Calculated properties

Formula & System & Theory & Remark & Initial-state ΔBE(In 1s) vs. the In mean in the defect-free film [eV] & Defect-induced initial-state shift in the In 1s binding energy of the same atom [eV] \\
\hline
glassy In$_2$O$_3$ & In atom (bonded to 5 O; 2.69 Å from the defect) at interstitial H (charge +1; as a hydroxyl; nearest metals In at 2.5 Å, In at 2.5 Å, In at 2.7 Å, In at 2.8 Å and In at 2.9 Å) & r²SCAN & not checked against measurements; a learned potential made the glass; without the cell's charged background, about 0.2 eV higher per unit of positive charge; with the core hole its sign may differ & 0.20 & 0.27 \\
a-InGaZnO (In:Ga:Zn = 3:1:2) & In atom (bonded to 5 O; to 6 O without the defect; 2.26 Å from the defect) at an O vacancy holding one H (charge -1; as H on metal; the missing O was bonded to 2 In and 1 Ga; nearest metals In at 2.0 Å, In at 2.3 Å, Ga at 2.4 Å, Ga at 3.0 Å and Zn at 3.5 Å) & r²SCAN & not checked against measurements; a learned potential made the glass; metals trap two of the electrons, and in HSE06 such forms are almost never as stable as charge +1; without the cell's charged background, about 0.2 eV higher per unit of positive charge; with the core hole its sign may differ & 0.16 & 0.06 \\
a-InGaO (In:Ga = 3:1) & In atom (bonded to 6 O; 3.04 Å from the defect) at interstitial H (charge +1; as a hydroxyl; nearest metals In at 2.5 Å, In at 2.7 Å, In at 2.7 Å, In at 2.9 Å and In at 3.0 Å) & r²SCAN & not checked against measurements; a learned potential made the glass; includes a lasting rearrangement of the glass; without the cell's charged background, about 0.2 eV higher per unit of positive charge; with the core hole its sign may differ & -0.10 & -0.18 \\
a-InGaZnO (In:Ga:Zn = 3:2:1) & In atom (bonded to 6 O; 3.60 Å from the defect) at interstitial H (charge +1; as a hydroxyl; nearest metals In at 2.4 Å, In at 2.6 Å, Ga at 2.6 Å, Ga at 2.6 Å and Zn at 2.7 Å) & r²SCAN & not checked against measurements; a learned potential made the glass; without the cell's charged background, about 0.2 eV higher per unit of positive charge; with the core hole its sign may differ & -0.33 & 0.07 \\
glassy InGaZnO$_4$ & In atom (bonded to 6 O; 3.83 Å from the defect) at an O vacancy holding one H (charge +1; as H on metal; the missing O was bonded to 1 In, 1 Ga and 2 Zn; nearest metals Ga at 2.0 Å, Zn at 2.2 Å, Zn at 2.4 Å, In at 3.0 Å and Ga at 3.1 Å) & r²SCAN & not checked against measurements; a learned potential made the glass; without the cell's charged background, about 0.2 eV higher per unit of positive charge; with the core hole its sign may differ & -0.21 & 0.26 \\
amorphous In-Ga-Zn oxide (In:Ga:Zn = 3:1:1) & In atom (bonded to 6 O; 2.80 Å from the defect) at an O vacancy holding one H (charge -1; as H on metal; the missing O was bonded to 3 In and 1 Ga; nearest metals Ga at 1.4 Å, In at 2.0 Å, In at 2.5 Å, In at 3.6 Å and Ga at 3.9 Å) & r²SCAN & not checked against measurements; a learned potential made the glass; metals trap two of the electrons, and in HSE06 such forms are almost never as stable as charge +1; without the cell's charged background, about 0.2 eV higher per unit of positive charge; with the core hole its sign may differ & 0.02 & -0.17 \\
amorphous In-Ga-Zn oxide (In:Ga:Zn = 10:1:1) & In atom (bonded to 6 O; 2.65 Å from the defect) at an O vacancy holding two H (charge +2; as one H on metal and a hydroxyl; the missing O was bonded to 4 In; nearest metals In at 2.1 Å, In at 2.2 Å, In at 2.3 Å, In at 2.3 Å and In at 3.4 Å) & r²SCAN & not checked against measurements; a learned potential made the glass; without the cell's charged background, about 0.2 eV higher per unit of positive charge; with the core hole its sign may differ & -0.13 & 0.42 \\
amorphous In-Zn oxide (In:Zn = 2:1) & In atom (with a share of the trapped electrons; neighbours O at 2.03, 2.18, 2.18 and 2.39 Å; nearest metal In at 2.83 Å; 1.65 Å from the defect) at an O vacancy (charge 0; the missing O was bonded to 3 In; nearest metals In at 1.6 Å, In at 2.0 Å, In at 2.3 Å, In at 3.6 Å and In at 3.6 Å) & r²SCAN & not checked against measurements; a learned potential made the glass; it may ionize in a larger cell; with the core hole its sign may differ & 0.17 & 0.54 \\
a-InGaZnO (In:Ga:Zn = 4:2:3) & In atom (bonded to 5 O; 4.00 Å from the defect) at an O vacancy (charge 0; the missing O was bonded to 1 In, 1 Ga and 2 Zn; nearest metals Ga at 1.7 Å, Zn at 1.9 Å, Zn at 2.0 Å, In at 2.9 Å and Ga at 3.2 Å) & r²SCAN & not checked against measurements; a learned potential made the glass; with the core hole its sign may differ & 0.23 & 0.06 \\
a-InGaZnO (In:Ga:Zn = 4:1:1) & In atom (bonded to 5 O and 1 H; to 6 O without the defect; 2.00 Å from the defect) at an O vacancy holding two H (charge 0; as two H on metals; the missing O was bonded to 3 In and 1 Zn; nearest metals In at 2.1 Å, In at 2.1 Å, In at 2.1 Å, In at 3.3 Å and In at 3.8 Å) & r²SCAN & not checked against measurements; a learned potential made the glass; includes a lasting rearrangement of the glass; with the core hole its sign may differ & 0.26 & 0.12 \\
a-InGaZnO (In:Ga:Zn = 2:2:1) & In atom (bonded to 6 O; 2.55 Å from the defect) at interstitial H (charge +1; as a hydroxyl; nearest metals Ga at 2.5 Å, Ga at 2.5 Å, In at 2.6 Å, Ga at 2.7 Å and In at 3.1 Å) & r²SCAN & not checked against measurements; a learned potential made the glass; without the cell's charged background, about 0.2 eV higher per unit of positive charge; with the core hole its sign may differ & 0.39 & -0.18 \\
a-InGaZnO (In:Ga:Zn = 2:1:3) & In atom (with a share of the trapped electrons; neighbours O at 2.08, 2.17, 2.21 and 2.29 Å; nearest metal In at 2.82 Å; 2.67 Å from the defect) at interstitial H (charge -1; as a hydroxyl; nearest metals Zn at 2.4 Å, Ga at 2.5 Å, In at 2.7 Å, In at 2.7 Å and In at 2.7 Å) & r²SCAN & not checked against measurements; a learned potential made the glass; metals trap two of the electrons, and in HSE06 such forms are almost never as stable as charge +1; includes a lasting rearrangement of the glass; without the cell's charged background, about 0.2 eV higher per unit of positive charge; with the core hole its sign may differ & 0.42 & 0.60 \\
amorphous In-Ga-Zn oxide (In:Ga:Zn = 2:1:1) & In atom (bonded to 5 O; 3.50 Å from the defect) at an O vacancy holding one H (charge +1; as H on metal; the missing O was bonded to 2 In and 2 Zn; nearest metals Zn at 2.0 Å, In at 2.2 Å, In at 2.2 Å, Zn at 2.5 Å and Zn at 3.5 Å) & r²SCAN & not checked against measurements; a learned potential made the glass; without the cell's charged background, about 0.2 eV higher per unit of positive charge; with the core hole its sign may differ & 0.42 & 0.08 \\
a-InGaO (In:Ga = 2:1) & In atom (bonded to 6 O; 3.80 Å from the defect) at interstitial H (charge +1; as a hydroxyl; nearest metals In at 2.4 Å, In at 2.6 Å, In at 2.7 Å, In at 2.7 Å and Ga at 2.9 Å) & r²SCAN & not checked against measurements; a learned potential made the glass; without the cell's charged background, about 0.2 eV higher per unit of positive charge; with the core hole its sign may differ & 0.13 & 0.07 \\
amorphous In-Ga-Zn oxide (In:Ga:Zn = 1:1:2) & In atom (with a share of the trapped electrons; neighbours O at 2.20, 2.24, 2.27 and 2.33 Å; nearest metal Zn at 2.77 Å; 1.72 Å from the defect) at an O vacancy (charge 0; the missing O was bonded to 2 In and 2 Zn; nearest metals Zn at 1.7 Å, In at 1.7 Å, In at 2.3 Å, Zn at 3.0 Å and Ga at 3.5 Å) & r²SCAN & not checked against measurements; a learned potential made the glass; the structure isn't a minimum in HSE06; with the core hole its sign may differ & 0.43 & 0.10 \\